DFT results

[HSE06] strontium fluorapatite (Sr5(PO4)3F): calculated electronic band gap = 7.13 eV
[r2SCAN] TiNiP [P-62m]: shortest Ni–P bond length = 2.27 angstrom, shortest Ti–P bond length = 2.45 angstrom